Simulation summary

Calculations on the Ni-Pt-In compound Ni5Pt6In (P2/m, No. 10) with DFT-r2SCAN yield a magnetization M of 0.53 μB per atom.
Calculations on the lithium barium arsenide LiBaAs2 (Pnma, No. 62) with r2SCAN+rVV10 yield a cell volume per atom of 24.9 Å^3/atom.
Calculations on the potassium tin iodide KSn2I5 (I4/mcm, No. 140) with r2SCAN+rVV10 yield a formation energy per atom of -0.81 eV atom⁻¹.
Calculations on Ca3MoN4 (Pnma) with DFT-HSE06 yield a computed smallest valence-to-conduction band separation at the same k-point of 3.10 eV and a computed band gap with SOC of 2.93 eV.